Computed values

Compound; Case; Theory; Remark; Mixing enthalpy ΔH_mix with respect to InSe and InTe in the same 2D structure [meV per atom]
In2TeSe; two-dimensional (2D) nanosheet; r2SCAN; doubtful: it includes the strain energy of another functional's geometry; 2.313